Calculated properties

crystal & symmetry & system & functional & remark & result \\
\hline
α-Si$_3$N$_4$ & P31c & gallium at the silicon position, at the 6c position, 4 × N at ⟨d⟩ = 1.73 Å & DD-RSH-CAM & this charge state isn't settled & distance between Ga and its nearest neighbor N in the +1 charge state 1.82 Å; distance of the Ga atom from the lattice site, charge +1 0.07 Å; distance between Ga and its nearest neighbor N in the 0 charge state 1.84 Å; distance of the Ga atom from the lattice site, charge 0 0.09 Å; distance between Ga and its nearest neighbor N in the -1 charge state 1.86 Å; distance of the Ga atom from the lattice site, charge -1 0.03 Å \\
Al$_7$BN$_8$ & Cm & gallium at the boron position, ordered alloy & DD-RSH-CAM & this charge state isn't settled & distance between Ga and its nearest neighbor N in the 0 charge state 1.95 Å; distance of the Ga atom from the lattice site, charge 0 0.06 Å; distance between Ga and its nearest neighbor N in the -2 charge state 1.95 Å; distance of the Ga atom from the lattice site, charge -2 0.05 Å \\
Si2CN4 & Aea2 & Ga on Si's site & r2SCAN meta-GGA & - & distance between Ga and its nearest neighbor N in the 0 charge state 1.86 Å; distance of the Ga atom from the lattice site, charge 0 0.05 Å; distance between Ga and its nearest neighbor N in the -1 charge state 1.87 Å; distance of the Ga atom from the lattice site, charge -1 0.13 Å \\